Calculated properties

crystal	space group	method	result
CuF9Tl3Zn2	C2/m	r²SCAN	electron density of states mass 3.8 m_e; effective density of conduction states at 300 K 1.8e+20 per cm³; distance to the next conduction band of its spin 3.03 eV; distance to the conduction bottom of the other spin 2.96 eV; hole mass 3.9 m_e; hole density of states mass 2.7 m_e
HgISb	C2/m	r2SCAN+rVV10	electron density of states mass 1.7 m_e; effective density of conduction states at 300 K 5.8e+19 per cm³; distance to the next conduction band 0.42 eV; hole mass 0.41 m_e; hole density of states mass 0.77 m_e; effective density of valence states at 300 K 1.7e+19 per cm³